{"formula": "CuOY3", "sg": "Cmcm", "case": "(100) face, film 7.1 angstroms in thickness", "xc": "BEEF-vdW", "computed band gap [eV]": 0.00}
{"formula": "Ca2Ga4Ir3Zn", "sg": "P-4m2", "case": "neutral carbon at an interstitial site (C_i), 30 atoms per supercell", "xc": "GGA-PBEsol", "largest shift of a host atom [Å]": 0.436}
{"formula": "InGa5Se5S", "sg": "Cm", "xc": "LDA", "computed band gap [eV]": 0.71}
{"formula": "AgInMg2Se4", "sg": "Cm", "case": "(010) face, film 10.6 angstroms in thickness", "xc": "r2SCAN+rVV10", "ionization energy [eV]": 5.58}